- NaBiTi<sub>2</sub>O<sub>6</sub> in #15: DFT (PBEsol) bulk modulus 54 GPa